Computed values

neutral Nb atom interacting with a neutral Re atom in vacuum, minimum-energy electronic state among those found; scalar-relativistic r2SCAN; highest occupied molecular orbital energy at a separation of 0.35 Å: -5.31 eV; highest occupied molecular orbital energy at a separation of 0.4 Å: -1.98 eV; highest occupied molecular orbital energy at a separation of 0.45 Å: -2.64 eV; highest occupied molecular orbital energy at a separation of 0.5 Å: -2.80 eV; highest occupied molecular orbital energy at a separation of 0.6 Å: -2.68 eV; highest occupied molecular orbital energy at a separation of 0.7 Å: -2.59 eV
extra Al atom in porous organosilicate dielectric (SiCOH) with 2 CH3 : 3 Si, midgap Fermi level; r2SCAN+rVV10 on r2SCAN geometries (remark: not checked against measurements; the glass is a bond-switching model); equilibrium charge state: 1 e
InGaZnO₄ (amorphous), O atom (bonded to 1 In, 1 Ga and 1 Zn; 3.55 Å from the defect) at an O vacancy holding two H (charge +2; as one H on metal and a hydroxyl; the missing O was bonded to 2 In and 1 Ga; nearest metals Ga at 1.8 Å, In at 2.1 Å, In at 3.0 Å, Ga at 3.7 Å and Ga at 3.7 Å); LAK on r2SCAN geometries (remark: such values missed their lab check; a learned potential made the glass); C_Q(¹⁷O): 5.28 MHz
alpha-quartz SiO₂, nearest-neighbor Ga_{Si}–N_{O} pair, charge +1, spin 1/2, about C1 symmetry, nucleus: Si with 4 O at 1.58 to 1.73 Å, 2.83 Å from the atom with the most spin; PBEsol on HSE06 geometries (remark: the isotropic part lacks core polarization); ²⁹Si Fermi contact term: 7.51 MHz; anisotropic HF interaction constant b for ²⁹Si (defined by A∥ = a + 2b): -0.52 MHz
polar orthorhombic (Pca21) HfO₂ with Bi on 12.5% of the cation sites and compensating vacancies on 3.12% of the O sites, fully relaxed, single Hf₂₈Bi₄O₆₂ SQS; hybrid DFT (HSE06) (remark: not checked against measurements); arithmetic mean of the Voigt and Reuss bulk moduli: 164 GPa; arithmetic mean of the Voigt and Reuss shear moduli: 86 GPa
wurtzite GaN [P63mc], interstitial F next to interstitial H, charge +1, spin 1/2, about C1 symmetry, nucleus: Ga with 4 N at 1.89 to 1.94 Å, 1.89 Å from the atom with the most spin; hybrid DFT (HSE06) (remark: a lower, rearranged state exists; the isotropic part lacks core polarization); ⁶⁹Ga A-tensor eigenvalue of least magnitude: -85.0 MHz; intermediate-magnitude principal value of the ⁶⁹Ga hyperfine tensor: -88.0 MHz; gallium-69 hyperfine parameter along the principal axis of strongest coupling: -92.9 MHz
electron-impact ion-pair formation from gas-phase RuCl₂Br giving RuCl₂⁺ and Br⁻; ωB97M-V//ωB97X-D3(BJ) (remark: not checked against measurements); thermochemical threshold at 0 K: 8.29 eV
2×1-reconstructed Si₀.₅Ge₀.₅(100) surface, one F per dimer atom, etch step F2(g) → F (on its neighbour Si and a further Si) + F (on its neighbour Si), with the surface's Si-Si parted (the first reaction of F2 near the Ge-Si dimer bond of (*Si)2(*SiF)GeF), initial Ge site coordination: 1 F at 1.74 Å + 3 Si at 2.40/2.41/2.46 Å, A_cell = 1.22 nm²; rev-vdW-DF2//r2SCAN+rVV10 (remark: not checked against measurements; one random arrangement of the alloy); adsorption energy of the unreacted molecule (negative = exothermic): -0.11 eV; reaction energy from the separated reactants to the product: -6.00 eV
gas-phase dissociative electron attachment e⁻ + GeCl3(OtBu) → GeCl2(OtBu)⁻ + Cl; ωB97M-V//ωB97X-D3(BJ) (remark: not checked against measurements); thermochemical threshold at 0 K: 0.38 eV
amorphous In-Ga-Zn oxide (In:Ga:Zn = 2:1:3), O atom (bonded to 2 In and 1 Zn; 1.65 Å from the defect) at interstitial H (charge +1; as a hydroxyl; nearest metals Zn at 2.5 Å, In at 2.7 Å, In at 2.7 Å, In at 2.7 Å and Zn at 2.9 Å); DFT (r2SCAN) (remark: not checked against measurements; a learned potential made the glass; includes a lasting rearrangement of the glass; without the cell's charged background, about 0.2 eV higher per unit of positive charge; with the core hole its sign may differ); ΔE_B(O 1s, initial state) with respect to the pristine-film O average: -0.11 eV; ΔE_B(O 1s, initial state) with respect to the same site in the defect-free cell: 0.05 eV
neutral Y atom interacting with a neutral Zr atom in vacuum, head-on approach along the lowest potential curve found, at the stated c.m. energy; scalar-relativistic Hartree-Fock (remark: not checked against measurements); closest-approach distance at 1000 eV: 0.649 Å; closest-approach distance at 3000 eV: 0.4647 Å
bare Co(0001), C atom (in CH3; bonded to 3 H, and to 3 Co of the surface; one of 2 alike) of reacted Pt(MeCp)Me3 (split into C7H10Pt (on Co) and 2 × CH3 (on Co)), coverage 1.19 per nm²; RPBE ΔSCF on r2SCAN+rVV10 geometries (remark: not checked against measurements; other products may be lower); C 1s XPS chemical shift vs. C bonded to 3 H and Pt in gas-phase (MeCp)PtMe3 (adsorbate-free surface work function added): -0.79 eV
amorphous oxide with a metal composition of In:Ga:Zn = 1:1:4, Zn atom (bonded to 4 O; 3.18 Å from the defect) at interstitial H (charge -1; as H on metal; nearest metals Zn at 1.7 Å, In at 1.9 Å, Zn at 2.5 Å, In at 2.9 Å and Zn at 3.2 Å); LAK on r2SCAN geometries (remark: such values missed their lab check; a learned potential made the glass; usually not the lowest form at this charge); C_Q(⁶⁷Zn): 21.4 MHz
a Ga dangling bond (backed by three N) near the interface of SiO2 on the polar faces of GaN, 0.7 Å into the GaN from interface 1, the Ga face, (0001), of GaN against SiO2, total charge 0, reaction: Ga• + H2O → Ga-OH + H; r2SCAN+rVV10 (remark: one path at one site in one model; the released atom ends up bonded, not free; more than one step, with one saddle converged; not checked against measurements); barrier for the forward reaction: 1.68 eV
Ta(N(CH₃)₂)4* → Ta(N(CH₃)₂)3* + N(CH₃)₂* on the Si-terminated TaSi₂(10-12) surface; rev-vdW-DF2; r(Ta···N) of the scissile bond in the transition structure: 3.03 Å; TS imaginary mode frequency with a frozen slab (absolute value): 182 cm-1; net charge on the adsorbate at the saddle point (Bader partitioning): -0.54 e; E_ZPE(TS) − E_ZPE(IS): -0.02 eV
AlN [P63mc], ordered alloy with B on 1 of 4 Al sites, wurtzite structure, neutral Al3BN4 cell of symmetry P3m1, B fills whole (0001) planes, in tension along [0001], other stresses relaxed; DFT (r2SCAN); transverse strain perpendicular to the loading direction and to [2-1-10] at 15% tensile strain: -1.4 %; transverse strain perpendicular to the loading direction and to [2-1-10] at 17.5% tensile strain: -1.3 %; transverse strain perpendicular to the loading direction and to [2-1-10] at 20% tensile strain: -1.2 %
gaseous ReOF4, name: tetrafluorooxorhenium; B2GP-PLYP-D3(BJ)//ωB97X-D3(BJ) (remark: not checked against measurements); vertical IE: 10.59 eV; adiabatic IP: 10.31 eV; EA_vert: 2.26 eV; adiabatic electron affinity (AEA): 2.71 eV; VDE (anion): 3.16 eV
non-crystalline TiO₂ with 4.1 surface OH groups per square nanometer, HfCl4 adsorbed on a full inhibitor layer of butylphosphonic acid (bound by BuPO3H2 + OH* → PC4H10O3* + H2O; 3.4 per nm²), less one molecule per cell,, 1.46 nm² supercell, gas pressure 10 Pa; transition-state theory on HSE06-D3(BJ)//r2SCAN+rVV10 (remark: not checked against measurements; a better pose may have been missed; one patch of a glass that a learned potential made; the reference layer relaxed to a lower form; with estimated vibrations); log10 of the equilibrium fractional coverage of the molecular (non-dissociated) precursor state at 250 °C, ignoring its reactions: -0.1
first transition state for cleavage of the Si–O bond in the SiO₂ cluster model Si(OSiH₃)F₂-OSiH₃ by OH⁻ in aqueous solution, 3 further explicit waters, etchant at 1 mol/L, associative path; at this point: Si-O forms and H transfer; B3LYP-D4/C-PCM; Si-O bond distance (bond to the leaving group): 1.601 Å; magnitude of the imaginary wavenumber: 796 cm-1; forming Si–O bond distance: 2.683 Å; ∠(incoming group···central atom–leaving group): 79 °
wurtzite Ga0.75Sc0.25N with Gd on 16.7% of the cation sites, stress-free, one quasi-random Ga28Sc12Gd8N48 cell, lowest unconstrained path found for polarization reversal in 48 formula units; r2SCAN+rVV10 (remark: not checked against measurements); energy barrier for polarization reversal: 60.2 meV per formula unit
gaseous RuI(CO)⁺, triplet, cation of: carbonyliodoruthenium; ωB97X-D3(BJ); Hirshfeld atomic charge of Ru: 0.69 e; Hirshfeld atomic charge of I: 0.18 e; q_Hirshfeld(CO): 0.12 e; Hirshfeld ρ_s(Ru): 1.74; Hirshfeld ρ_s(I): 0.28; carbonyl ligand Hirshfeld spin population: -0.02
diamond cubic Si [Fd-3m], C on Si's site next to Te on Si's site, charge +1, C3v symmetry, local vibrational mode: the only one, 2-fold degenerate; DFT (r2SCAN); fraction of the mode's kinetic energy localized on the defect's C atom: 0.80; maximum kinetic energy distribution (KED) fraction among the 3 silicon atoms 1.92 Å from the defect's carbon: 0.07; 2nd largest fractional contribution to the mode kinetic energy among the 3 Si neighbours 1.92 Å away from the C of the defect: 0.07; 3rd highest kinetic energy distribution (KED) fraction among the 3 silicon atoms 1.92 Å from the defect's carbon: 0.06
gaseous B(OEt)2, name: diethoxoboron; ωB97M-V//ωB97X-D3(BJ); B 2p character of the vertically ionized orbital: 40 %; B 2s character of the vertically ionized orbital: 31 %; O 2p character of the vertically ionized orbital: 13 %; C 2p character of the vertically ionized orbital: 6 %; share of the vertical-ionization hole orbital not accounted for by the isolated atoms' occupied shells: 6 %; root-mean-square radius of the orbital emptied on vertical ionisation: 1.5 Å
P21/c monoclinic phase of HfO₂ with Sn dopants occupying 25% of cation sites, fully relaxed, single Hf₂₄Sn₈O₆₄ SQS; hybrid DFT (HSE06) (remark: not checked against measurements); smallest pseudocubic lattice constant: 5.089 Å; second-longest pseudocubic lattice parameter: 5.134 Å; pseudocubic long-axis length: 5.392 Å
gaseous BCl(OH2)⁺, doublet, cation of: aquachloroboron; ωB97X-D3(BJ); Hirshfeld atomic charge of B: 0.30 e; Hirshfeld atomic charge of Cl: 0.12 e; Hirshfeld charge on the aqua ligand: 0.57 e; Hirshfeld ρ_s(B): 0.79; Hirshfeld ρ_s(Cl): 0.11; Hirshfeld spin population on the aqua ligand: 0.1
amorphous oxide with a metal composition of In:Ga:Zn = 2:1:1, Zn atom (neighbours O at 1.89, 1.96, 1.97 and 2.04 Å; nearest metal In at 3.05 Å), melt-quench model no. 7, without defects; LAK ΔSCF on r2SCAN geometries (remark: not checked against measurements; a learned potential made the glass); Zn 2p BE shift vs. mean Zn BE of the defect-free film: -0.41 eV
wurtzite AlN with Mg on 25% of the cation sites and Si on 25% of the cation sites, stress-free, one quasi-random Al24Mg12Si12N48 cell; DFT (LDA); static dielectric constant in the c-plane, strain-clamped: 8.57; static dielectric constant along c at fixed strain: 9.85
CO adsorbed at the bare (110) facet of RuAl, molecular adsorption, coverage 1.00 nm⁻²; r2SCAN+rVV10; shortest adsorbate–surface C–Ru distance: 1.87 Å; largest change in C-O bond length on adsorption: 0.026 Å
anatase TiO₂:Y,F (1 Y replacing Ti, 1 F replacing O, 16-formula-unit cell), min-energy config. found, stress = 0, SG Pm; r2SCAN+rVV10 (remark: not checked against measurements); avg. bond distance for Ti: 1.942 Å; ECN of Ti: 5.8; avg. bond distance for Y: 2.194 Å; ECN of Y: 5.8
bare Ru(0001), reaction Hf(NMe2)4 → C8H23HfN4* + H* (by C-H scission; Hf(NMe2)4 = tetrakis(dimethylamido)hafnium) at a full inhibitor layer of N,N-dimethylaniline (bound by PhNMe2 → C8H10N* + ½ H2; 1.9 per nm²), less one molecule per cell,, 1.57 nm² cell, gas at 10 Pa; transition-state theory on r2SCAN+rVV10 (remark: not checked against measurements; assumes that the H is carried off; with estimated vibrations); log10 of net reaction events per site per second at 150 °C, disregarding competing reactions: 4.1; log10 of net reaction events per site per second at 250 °C, disregarding competing reactions: 4.1; log10 of net reaction events per site per second at 350 °C, disregarding competing reactions: 4.0
gaseous PtMe3, name: trimethylplatinum; ωB97M-V//ωB97X-D3(BJ); C 2p character of the vertically ionized orbital: 52 %; Pt 5d character of the vertically ionized orbital: 35 %; C 2s character of the vertically ionized orbital: 5 %; root-mean-square radius of the orbital emptied on vertical ionisation: 1.9 Å
bare W(110) versus 4H-SiC(0001), with one H on each top Si atom, initial uptake of tetrakis(dimethylamido)hafnium after the inhibitor aniline (100 Pa; a layer with a one-molecule gap in each cell wherever it stays), p_precursor = 10 Pa; transition-state theory on optB88-vdW//r2SCAN+rVV10 (no better than guessing on published processes) (remark: r2SCAN+rVV10 missed its lab check on sticking probabilities; first steps on ideal surfaces, not a film's selectivity; this approach missed its lab check on selectivity; uptake on H-terminated SiC is rough; uptake on W(110) may be too high); log10 of the uptake rate on W(110) over that on H-terminated SiC (150 °C): 12.3; log10 of the uptake rate on W(110) over that on H-terminated SiC (250 °C): 11.8; log10 of the uptake rate on W(110) over that on H-terminated SiC (350 °C): 11.3